{"formula": "the third transition state in the aqueous cleavage of the Si-Si bond of SiH(SiH3)2-SiH3 (a cluster model of silicon) by OH⁻", "case": "no further explicit waters, etchant at 1 mol/L, associative path; at this point: H transfer", "xc": "ωB97M-V/SMD//B3LYP-D4", "intrinsic atomic orbital charge on the central Si [e]": 0.71, "intrinsic atomic orbital charge on the leaving Si [e]": 0.01}
{"formula": "F at the Σ13 (510)[001] symmetric tilt grain boundary in bcc W", "case": "one solute atom per 0.77 nm²", "xc": "r²SCAN", "remark": "not checked against measurements; the fracture surfaces are metastable", "free-surface segregation energy from a substitutional site in bulk W (negative if bound) (solute left where the cleavage finds it) [eV]": -6.97}
{"formula": "α-aluminum oxide", "sg": "R-3c", "case": "F_O–N_O center, charge +1, spin 1/2, about C1 symmetry, nucleus: Al with 5 O at 1.82 to 2.03 Å and 1 N at 2.10 Å, 2.1 Å from the atom with the most spin", "xc": "r²SCAN on HSE06 geometries", "remark": "the isotropic part lacks core polarization", "isotropic ²⁷Al hyperfine coupling a [MHz]": 6.46, "axial ²⁷Al hyperfine coupling b (A∥ = a + 2b) [MHz]": 4.18}
{"formula": "a shorted capacitor of polar (Pca21) Hf0.5Zr0.5O2 (001) between Mo(111) electrodes", "case": "8 cation planes thick, ordered alloy, bcc Mo strained to fit the film, abrupt single-domain model, polarization counted from cubic fluorite", "xc": "PBEsol on r²SCAN+rVV10 geometries", "remark": "not checked against measurements; the electrode is strained by up to 6.3%; an electrode reconstructed", "out-of-plane electric field in the film (negative if it opposes the polarization) [MV/cm]": 5.8}
{"formula": "H transfer to the surface (AlH(CH3)2* → Al(CH3)2* + H*) on the Al-terminated RuAl(100) slab with a preadsorbed Ru layer of 22.3 atoms nm⁻²", "case": "simulation cell of 1.07 nm² in the surface plane", "xc": "rev-vdW-DF2", "remark": "this method missed its lab check on clean surfaces' barriers; a bond is so stretched that an adsorbate may be little more than its pieces; the program warned about an electronic state; an adsorbed state may be short-lived; it may split as it lands; the layer has a lower arrangement that the search missed; the layer is metastable; the top lies below the separated reactants or products", "activation barrier from the adsorbed reactant [eV]": -0.01}
{"formula": "interstitial S in the subsurface of Si/Ti-terminated TiSi(210)", "case": "axes b < c < a, 1.0 S atoms/nm², most stable site 2.15 to 4.3 Å deep", "xc": "rev-vdW-DF2", "remark": "metastable, as a structure with a displaced host atom lies over 1 eV lower", "vibrational frequency of S in the fixed host (lowest of three modes) [cm⁻¹]": 293, "vibrational frequency of S in the fixed host (middle of three modes) [cm⁻¹]": 345, "vibrational frequency of S in the fixed host (highest of three modes) [cm⁻¹]": 418}
{"formula": "amorphous-phase Hf2Si2O5N2", "case": "reaction Hf-O + NH3 → Hf-NH2 + H-O of one molecule with one Hf-O bond, for cleavage of one 2.02 Å bond selected for a low transition-state energy, where the attacked Hf has 6 O neighbors and the departing O has 2 Hf neighbors, with an Hf–O–Hf angle of 104°", "xc": "r²SCAN+rVV10", "remark": "barely checked against measurements; a learned potential made the glass; other bonds change too; probably about 0.2 eV too low, to judge by coupled cluster on molecules; the search is unsure in glasses with a metal; includes a lasting rearrangement of the glass", "transition-state energy (relative to the free gas and the empty glass) [eV]": -0.18}
{"formula": "palladium diffusion along the Σ5 (310)[001] symmetric tilt grain boundary in fcc rhodium", "xc": "r²SCAN", "remark": "this method missed its lab check", "energy of the substitutional Pd above the most stable state of Pd there [eV]": 0.00, "energy of the pair of substitutional Pd and a vacancy on Rh sites above the most stable state of Pd there [eV]": 1.29, "energy of the Pd interstitial or interstitialcy above the most stable state of Pd there [eV]": 1.09}
{"formula": "Al3Ni2", "sg": "P-3m1", "case": "cleavage along the (10-10) plane, D5₁₃ lattice, split between planes spaced 1.16 Å, with an Al surface layer on one side and a mixed Ni,Al surface layer on the opposite side", "xc": "r²SCAN", "rigid separation energy (at a rigid opening of 1.4 Å) [J/m²]": 2.870, "rigid separation energy (at a rigid opening of 1.9 Å) [J/m²]": 3.498, "rigid separation energy (at a rigid opening of 2.6 Å) [J/m²]": 3.911, "rigid separation energy (at a rigid opening of 3.6 Å) [J/m²]": 4.163, "rigid separation energy (rigidly separated, far apart) [J/m²]": 4.256}
{"formula": "a single Zn adatom at a B step (with a triangular microfacet) of Au(111)", "xc": "transition-state theory on r²SCAN+rVV10", "remark": "this method missed its lab check on barriers; the prefactor is assumed, and may be tenfold off; only a scale, as the barrier is under 3 kT", "rate per path of descending the step by exchange (250 °C) [s⁻¹]": 1.8e+11, "rate per path of descending the step by exchange (400 °C) [s⁻¹]": 3e+11}
{"formula": "single Zr adatom on the Si-terminated (130) surface of C49-ZrSi2", "case": "unreconstructed surface, lowest-energy termination", "xc": "r²SCAN", "remark": "this method missed its lab check on pure metals' adatoms; its lowest form is Si vacancy plus Si adatom plus Zr adatom; a lower path may exist; may depend on the cell's size; uses lower magnetic states in which it wasn't relaxed; this ideal face wouldn't be stable in equilibrium", "saddle-point energy relative to the unreconstructed defect (across [001]) [eV]": 2.50}
{"formula": "C-type yttria", "case": "N_O–V_O center, charge 0, spin 1/2, about C1 symmetry, nucleus: Y with 5 O at 2.18 to 2.27 Å, 4.21 Å from the atom with the most spin", "xc": "HSE06", "remark": "hardly checked against measurements for such a metal; the orbital term is left out, and may be large; the isotropic part lacks core polarization", "principal ⁸⁹Y hyperfine value (smallest in size) [MHz]": -48.8, "principal ⁸⁹Y hyperfine value (middle in size) [MHz]": -49.2, "principal ⁸⁹Y hyperfine value (largest in size) [MHz]": -66.5}
{"formula": "fragmentation of surface-bound Al(CH3)3 into Al(CH3)2 and CH3 adsorbates on Al-terminated Al3Ti(110) after preadsorption of 17.9 × 10¹⁴ Ti atoms/cm²", "case": "simulation cell of 1.4 nm² in the surface plane", "xc": "r²SCAN+rVV10//rev-vdW-DF2", "remark": "the same calculation in rev-vdW-DF2 missed its lab check on clean surfaces' barriers; the surface itself rearranges; the program warned about an electronic state; an adsorbed state may be short-lived; it may split as it lands; no saddle was found on the path", "energy of the proposed path's top above the adsorbed reactant [eV]": 0.07}
{"formula": "H loss from adsorbed cyclopentadienyl to give cyclo[CCHCHCHCH]* and H* on Al-terminated NiAl(100)", "xc": "optB88-vdW//rev-vdW-DF2", "remark": "the same calculation in rev-vdW-DF2 missed its lab check; a much lower path may exist", "activation barrier from the adsorbed reactant [eV]": 1.63}
{"formula": "formation of H2SO4 and GeH(OH)2(OGeH3) from S(O)2(OH)(OOH) and GeH(OH)2(GeH3) in aqueous solution", "case": "1 M undissociated species in pure water, implicit solvent only", "xc": "DLPNO-CCSD(T)/CBS//B3LYP-D4 plus ωB97M-V/SMD solvation", "remark": "checked against only a few measurements", "Gibbs energy of reaction at 25 °C [kJ/mol]": -401.2}
{"formula": "HZO", "sg": "Pc", "case": "W_Hf–H_i center, polar orthorhombic phase, Hf and Zr in alternate (001) planes, charge -2, spin 1/2, about C1 symmetry, nucleus: Hf with 7 O at 2.03 to 2.31 Å, 3.83 Å from the atom with the most spin", "xc": "PBEsol on HSE06 geometries", "net spin on the atom (in its Voronoi cell) [electrons]": 0.001}